Calculated properties

GaAs [P6_3/mmc, no. 194] by DFT-PBE => density of states within about 0.2 eV of the Fermi level 0.448 states/eV per atom, energy relative to the zinc blende structure 335.2 meV/atom
Pd3Fe [Pm-3m, no. 221], on the lattice of FeCo3 by optB88-vdW => density of states within about 0.2 eV of the Fermi level 0.914 states/eV per atom, mean Fermi velocity 3.046 10⁵ m/s, spin polarisation near the Fermi level -53.12 %, largest spin moment on one atom 2.932 μB; vs lab value: unstrained Pd3Fe (Cu3Au type, Pm-3m): ordered moment = 2.7 μB (for Fe)
NbMo2CN2 [Pm, no. 6], -1.2% biaxial strain in the (001) plane by DFT-PBEsol => density of states within about 0.2 eV of the Fermi level 0.415 states/eV per atom, energy relative to the unstrained cell 4.543 meV/atom, mean in-plane stress, positive in tension -5.166 GPa
Rh4FeCrGe2 [R-3m, no. 166] by DFT-PBEsol => density of states within about 0.2 eV of the Fermi level 1.000 states/eV per atom, spin polarisation near the Fermi level -22.67 %, largest spin moment on one atom 3.042 μB